formula, case, method, remark, "solute-induced change in the work of separation per solute atom in the Rice-Wang model, lowest-energy site on either fracture surface (negative = embrittling) [eV]", "areal change in separation energy caused by the solute, for the most favorable site on either fracture surface [J/m^2]", "FS segregation energy of the solute from a substitutional site in bulk CuAl2, minimum-energy site on either fracture surface (negative = bound) [eV]"
Sn substituting for Al at the (112)[1-10] symmetric tilt grain boundary in θ-CuAl2, one solute atom per 0.83 nm², r²SCAN, not checked against measurements; the fracture surfaces are metastable, -1.23, -0.24, -1.52